Simulation summary

When a surface O atom (bonded to 2 Hf, and to Si of the adsorbate; 0.1 Å above the adsorbate-free surface's top heavy atom) beside reacted SiCl4 (split into Cl3Si (on Hf and O) and Cl (on Hf)) on bare monoclinic-phase HfO₂ (1̄11) substrate (surface coverage 0.76 nm⁻²) is calculated with PBEsol ΔSCF on r²SCAN+rVV10 geometries (remark: its lab check passed, but had no case like this; other products may be lower), the BE(O 1s) relative to E_vac of the surface prior to adsorption (single-line experimental calibration) is 537.08 eV and the ΔE_B(O 1s) relative to the substrate line is 1.43 eV. When an O atom (in C4H12NO3Si; bonded to 2 O) of the adsorbed product of the step O-SiMe2(NMe2)* + O3 → O-SiMe2(NMeCH2-OOOH)* (earlier: SiMe2(NMe2)2 binds at O-H and loses NMe2 as HNMe2) on low-cristobalite SiO₂ (101) facet terminated by single silanols at 4.9/nm² (surface coverage 0.61 nm⁻²) is calculated with r²SCAN ΔSCF on r²SCAN+rVV10 geometries (remark: its lab check passed, but had no case like this; the product may have lower forms; less sure, as electrons probably drifted into a level that the hole pulls down), the BE(O 1s) relative to E_vac of the surface prior to adsorption (single-line experimental calibration) is 540.82 eV, the ΔE_B(O 1s) relative to the substrate line is 2.85 eV and the O 1s final-state shift vs. the substrate line is -0.49 eV. We ran PBEsol ΔSCF on r²SCAN+rVV10 geometries on an O atom (bonded to C; accepting an H bond from O) of intact adsorbed acetylacetone (enol) on Ir(111), with a quarter layer of O in fcc hollows (2×2) (coverage 0.98 per nm²) (remark: its lab check passed, but had no case like this; a bond of the surface opens) and found that its O 1s BE (vs. E_F, one-point calibration to experiment) is 530.66 eV. When an O atom (bonded to 3 Hf at 1.99 to 2.11 Å; 3.3 Å into the monoclinic HfO2(001) from the electrode's outer plane) in a stack of m-HfO₂(001) with TiN(111) top and bottom electrodes is calculated with r²SCAN ΔSCF (remark: atoms' shifts narrowly missed their lab check; one small model of the interface; the oxide's binding energies are probably too high), the O 1s BE (vs. E_F, calibrated to one measured line) is 531.33 eV. We ran r²SCAN ΔSCF on r²SCAN+rVV10 geometries on an O atom (bonded to H and C; donating an H bond to O) of intact adsorbed hexafluoroacetylacetone (enol) on amorphous Al₂O₃ with 7.2 OH groups/nm² (surface coverage 0.90 nm⁻²) (remark: its lab check passed, but had no case like this; one small patch, and a learned potential made the glass; the surface is metastable, as it has a lower form) and found that its BE(O 1s) relative to E_vac of the surface prior to adsorption (single-line experimental calibration) is 538.90 eV, its ΔE_B(O 1s) relative to the substrate line is 2.87 eV, its initial-state O 1s chemical shift referenced to the substrate signal is 2.72 eV and its O 1s final-state shift vs. the substrate line is 0.15 eV. We ran RPBE ΔSCF on r²SCAN+rVV10 geometries on an O atom (bonded to H and C, and to Ti of the surface) of intact adsorbed acetylacetone (enol) on pristine (001) facet of C54-type TiSi₂ (surface coverage 0.64 nm⁻²) (remark: its lab check passed, but had no case like this; the thin slab distorts; the surface is metastable, as it has a lower form) and found that its O 1s BE (vs. E_F, one-point calibration to experiment) is 533.19 eV. When an O atom (bonded to C; one of 2 alike) of intact adsorbed CoCp(CO)2 on bare Cu(111) (coverage 1.14 per nm²) is calculated with PBEsol ΔSCF on r²SCAN+rVV10 geometries (remark: its lab check passed, but had no case like this), the O 1s BE (vs. E_F, one-point calibration to experiment) is 531.75 eV. We ran PBEsol ΔSCF on r²SCAN+rVV10 geometries on a surface O atom (bonded to Ga, and to C of the adsorbate; 0.4 Å above the adsorbate-free surface's top heavy atom) beside intact adsorbed CO2 on clean a-InGaZnO₄ slab (surface coverage 0.86 nm⁻²) (remark: its lab check passed, but had no case like this; one small patch, and a learned potential made the glass; a bond of the surface opens) and found that its BE(O 1s) relative to E_vac of the surface prior to adsorption (single-line experimental calibration) is 537.96 eV and its ΔE_B(O 1s) relative to the substrate line is 1.87 eV.